DFT results

The (100) surface of Ir3Co in Imm2 (6.7 Å film) was studied in r2SCAN, where its density of states within about 0.2 eV of the Fermi level equals 1.134 states/eV per atom, its spin polarisation near the Fermi level equals -16.99 % and its largest spin moment on one atom equals 2.269 μB.

Within PBEsol, the neutral carbon vacancy (V_C) (site 1 of 5) in Hf2Zr2MoC5 in R3m (30-atom supercell, elemental reference states) is found to have a formation energy of 0.94 eV.

Within r²SCAN+rVV10, substitutional germanium on the carbon site (Ge_C) in RbCrC2O6 in R-3 (substituted fraction x = 1/8) is found to have a computed widest gap near the Fermi level of 2.336 eV and a computed gap between filled and empty levels of 2.336 eV.

Within PBEsol, ordered Zr0.5Ti0.5Ni2Si6 in C2/m is found to have a formation energy of -0.36 eV per atom.